Calculations on BaHfAg4 (P6/mmm) with r²SCAN yield a formation energy from the elements of 0.0 eV per atom. Calculations on MoCrB4 (R-3m) (j: 0.6, double counting: fixed, bands: r2scan, kelvin: 600) with r²SCAN+DMFT at 600 K with J = 0.6 eV and a fixed double counting yield a magnetic-ion contribution to the states at the poorer edge of the DMFT gap (0 if there is no gap or a wide band sets it) of 0.00 %. With r²SCAN, we obtain for ZrGa2AgO6 (P21/m) (remark: the magnetic order is undecided) a magnetization M of 0.1 μB per atom. With r²SCAN, we obtain for ordered Zr0.5Ti0.5N (P4/mmm) an atomic volume of 11 Å³ per atom.